Simulation summary

| compound | space group | functional | result |
|---|---|---|---|
| FeTiMoO₆ | P4₂nm, #102 | r2SCAN+U shifted to the HSE06 gap | refractive index at 589 nm (across c) 3.25; refractive index at 589 nm (along c) 2.47 |
| LiAcSbH | P3m1 | r2SCAN shifted to the HSE06 gap | refractive index at 589 nm (across c) 3.67; refractive index at 589 nm (along c) 3.84 |
| Ba8Sb4H2O | I4/mmm | r2SCAN+rVV10 shifted to the HSE06 gap | refractive index at 589 nm (across c) 3.36; refractive index at 589 nm (along c) 3.79 |
| InHCl₄ | C2/c, #15 | r2SCAN+rVV10 shifted to the HSE06 gap | refractive index at 589 nm (along b) 1.69; refractive index at 589 nm (at 33° from c) 1.70; refractive index at 589 nm (at 37° from a) 1.83 |
| BaDy2Te4 | Pnma | r2SCAN+rVV10 shifted to the HSE06 gap | refractive index at 589 nm (along a) 3.11; refractive index at 589 nm (along b) 3.28; refractive index at 589 nm (along c) 3.20 |
| Ag₃MgF₇ | C2/m, #12 | r2SCAN shifted to the HSE06 gap | refractive index at 589 nm (at 50° from a) 0.00; refractive index at 589 nm (at 26° from c) 2.05; refractive index at 589 nm (along b) 2.23 |
| MgGaAlS₄ | I4̄, #82 | r2SCAN shifted to the HSE06 gap | refractive index at 589 nm (across c) 2.22; refractive index at 589 nm (along c) 2.23 |
| collinsite (Ca₂Mg(PO₄)₂·2H₂O) | - | r2SCAN shifted to the HSE06 gap | refractive index at 589 nm (at 15° from a) 1.63; refractive index at 589 nm (nearly perpendicular to the ab plane) 1.64; refractive index at 589 nm (at 31° from b) 1.66 |
| C₁₄H₁₆N₁₀O₈S₂ | P1̄, #2 | r2SCAN+rVV10 shifted to the HSE06 gap | refractive index at 589 nm (at 40° from b) 1.55; refractive index at 589 nm (at 54° from c) 1.88; refractive index at 589 nm (at 26° from a) 2.02 |
| Na₆BeS₄ | P6₃mc, #186 | r2SCAN shifted to the HSE06 gap | refractive index at 589 nm (across c) 1.99; refractive index at 589 nm (along c) 1.97 |
| Cs₂GaH₅ | I4mm, #107 | r2SCAN shifted to the HSE06 gap | refractive index at 589 nm (across c) 1.82; refractive index at 589 nm (along c) 1.72 |
| (NH₄)₂In₂B₂P₄O₁₆(OH)₂ | P1̄, #2 | r2SCAN shifted to the HSE06 gap | refractive index at 589 nm (at 39° from b) 1.59; refractive index at 589 nm (at 29° from c) 1.60; refractive index at 589 nm (at 45° from a) 1.61 |
| Zn(VO)₂(PO₄)₂ | Fdd2, #43 | r2SCAN+U shifted to the HSE06 gap | refractive index at 589 nm (along a) 2.16; refractive index at 589 nm (along b) 1.91; refractive index at 589 nm (along c) 2.04 |
| Rb₂CoTe₂ | Ibam, #72 | r2SCAN+rVV10 shifted to the HSE06 gap | refractive index at 589 nm (along a) 2.16; refractive index at 589 nm (along b) 2.19; refractive index at 589 nm (along c) 2.49 |
| CdUBr6 | C2/m | r2SCAN+rVV10 shifted to the HSE06 gap | refractive index at 589 nm (along a) 1.89; refractive index at 589 nm (along b) 1.89; refractive index at 589 nm (along c) 1.96 |
| Cs2PbGeO4 | Pmmn | r2SCAN shifted to the HSE06 gap | refractive index at 589 nm (along a) 1.94; refractive index at 589 nm (along b) 1.95; refractive index at 589 nm (along c) 1.90 |
| Sr3CaCl4F4 | P4mm | r2SCAN shifted to the HSE06 gap | refractive index at 589 nm (across c) 1.70; refractive index at 589 nm (along c) 1.68 |
| Rb2Pb2Se2S | C2/m | r2SCAN+rVV10 shifted to the HSE06 gap | refractive index at 589 nm (at 26° from c) 2.52; refractive index at 589 nm (along b) 2.75; refractive index at 589 nm (at 53° from a) 3.62 |
| NaLiCeS₃ | P2₁/m, #11 | r2SCAN shifted to the HSE06 gap | refractive index at 589 nm (at 35° from a) 2.57; refractive index at 589 nm (along b) 2.90; refractive index at 589 nm (at 37° from c) 2.94 |
| BaPdIO₆ | C2, #5 | r2SCAN shifted to the HSE06 gap | refractive index at 589 nm (along c) 1.95; refractive index at 589 nm (at 21° from b) 2.27; refractive index at 589 nm (at 21° from a) 2.33 |
| LiTlHfCl₆ | P3̄1c, #163 | r2SCAN+rVV10 shifted to the HSE06 gap | refractive index at 589 nm (across c) 1.88; refractive index at 589 nm (along c) 1.91 |
| K₃MnCl₇ | P4/mbm, #127 | r2SCAN+U+rVV10 shifted to the HSE06 gap | refractive index at 589 nm (across c) 2.40; refractive index at 589 nm (along c) 2.42 |
| FrNaPo | P4/nmm, #129 | r2SCAN+rVV10 shifted to the HSE06 gap | refractive index at 589 nm (across c) 2.53; refractive index at 589 nm (along c) 2.64 |
| Rb₃PuO₄(OH)₂·H₂O | P2₁/c, #14 | r2SCAN shifted to the HSE06 gap | refractive index at 589 nm (nearly perpendicular to the bc plane) 1.72; refractive index at 589 nm (along b) 1.77; refractive index at 589 nm (at 3° from c) 1.85 |